We ran r²SCAN on MgMn₂P₂ (P3̄m1, no. 164) and found that its net moment is 0.00 μB per atom. We ran r²SCAN on BaLu₂O₄ (Pnma, no. 62) and found that its net moment is 0.00 μB per atom. We ran r2SCAN+rVV10 on Be₂SnSiAs₄ (P222₁, no. 17) and found that its net moment is 0.00 μB per atom. When Y6Hf12Ga4N9 (C2/m) is calculated with r²SCAN, the net moment is 0.00 μB per atom. When CsNbTeO₆ (Imma, no. 74) is calculated with GGA-PBEsol, the net moment is 0.00 μB per atom. We ran r²SCAN on Ti₂CoPd₅ (Pmmm, no. 47) and found that its net moment is 0.08 μB per atom. We ran r²SCAN on Hf₃Pt₃In₂Sb (Imm2, no. 44) and found that its net moment is 0.00 μB per atom. When CsLi2Sb (Cmcm) is calculated with r2SCAN+rVV10, the net moment is 0.00 μB per atom. We ran r²SCAN on copper(I) orthovanadate (Cu₃VO₄) (I4̄2m, no. 121) and found that its net moment is 0.00 μB per atom. We ran r²SCAN on scheelite-type barium tungsten oxide (I4₁/a, no. 88) and found that its net moment is 0.00 μB per atom. When BaCeO3 (Pnma) is calculated with r2SCAN+U, the net moment is 0.00 μB per atom. When AuHf15Ti7NbO48 (Cmm2) is calculated with r²SCAN, the net moment is 0.00 μB per atom. We ran r2SCAN+rVV10 on C₄H₂B₃N₃ (R3m, no. 160) and found that its net moment is 0.00 μB per atom. We ran r²SCAN on Ag₆Hg₃In₂ (P3̄, no. 147) and found that its net moment is 0.00 μB per atom. When LaAgAlTaO6 (F-43m) is calculated with r²SCAN, the net moment is 0.00 μB per atom. We ran r²SCAN on RaAg₂GeSe₄ (I4̄2m, no. 121) and found that its net moment is 0.00 μB per atom. We ran r2SCAN+rVV10 on Sr₃PbSe₄ (Cmcm, no. 63) and found that its net moment is 0.00 μB per atom. We ran r²SCAN on FeCoPt (Imm2) and found that its net moment is 1.80 μB per atom. We ran r²SCAN on Hf₇SnV₈W₄O₄₈ (P1, no. 1) and found that its net moment is 0.00 μB per atom. When Hf₁₂O₂₃ (P1, no. 1) is calculated with SCAN, the net moment is 0.00 μB per atom. When NiPtBi₂ (P3̄m1, no. 164) is calculated with r2SCAN+rVV10, the net moment is 0.00 μB per atom. We ran HSE on Ga₂SiO₅ (C2/m, no. 12) and found that its net moment is 0.00 μB per atom. We ran r²SCAN on Cs₂SnTe₃ (P1̄, no. 2) and found that its net moment is 0.00 μB per atom. When ZrPH (P4/nmm) is calculated with r²SCAN, the net moment is 0.00 μB per atom. When CaScS₂ (R3̄m, no. 166) is calculated with r²SCAN, the net moment is 0.00 μB per atom. We ran r2SCANh on Ti₄Sn₁₄IrAsO₄₀ (P1̄, no. 2) and found that its net moment is 0.00 μB per atom. When ThHf₂S₆ (P3̄1m, no. 162) is calculated with r2SCAN+rVV10, the net moment is 0.00 μB per atom. We ran r²SCAN on Ba₁₇Hf₁₈N₃₆ (P4mm, no. 99) (remark: the magnetic order is undecided) and found that its net moment is 0.02 μB per atom. When Ca₂Bi₂Mg₂O₉ (P3̄c1, no. 165) is calculated with r²SCAN, the net moment is 0.00 μB per atom. When copper dioxide (CuO₂) (Pnnm, no. 58) is calculated with r2SCAN+rVV10, the net moment is 0.00 μB per atom. We ran r2SCAN+rVV10 on Al₂GeTe (I4̄2d, no. 122) and found that its net moment is 0.00 μB per atom. We ran r2SCANh on PbY₈Ta₃O₂₁ (C2, no. 5) and found that its net moment is 0.00 μB per atom.